second intermediate in the aqueous cleavage of the Si-N bond of Si(CH3)(OH)2-NHSiH3 (a cluster model of SiCN) by F⁻ with NH4⁺, 3 further explicit waters, etchant at 1 mol/L, its parts already together, associative path; at this point: adduct; ωB97M-V/SMD//B3LYP-D4; Wiberg bond order between the central Si and the leaving N: 0.36; intrinsic atomic orbital partial charge on the central silicon atom: 1.80 e; net atomic charge of the leaving N from IAO population analysis: -0.94 e; Si-F Wiberg bond order (new bond): 0.50
intermediate (INT) along the aqueous-phase pathway for Si–N bond breaking by the HF2⁻ anion in the Si(OH)3-N(CH3)SiH3 cluster model of SiCN, 3 further explicit waters, etchant at 1 mol/L, associative path; at this point: adduct; ωB97M-V/SMD//B3LYP-D4; Wiberg bond order between the central Si and the leaving N: 0.40; intrinsic atomic orbital partial charge on the central silicon atom: 1.89 e; net atomic charge of the leaving N from IAO population analysis: -0.80 e; Si-F Wiberg bond order (new bond): 0.51
Si(OH)3-NHSiH3 cluster (model of silicon nitride) at the second transition state of aqueous Si-N cleavage by F⁻, 2 further explicit waters, etchant at 1 mol/L, associative path; at this point: H transfer; ωB97M-V/SMD//B3LYP-D4; Wiberg bond order between the central Si and the leaving N: 0.48; intrinsic atomic orbital partial charge on the central silicon atom: 1.88 e; net atomic charge of the leaving N from IAO population analysis: -1.06 e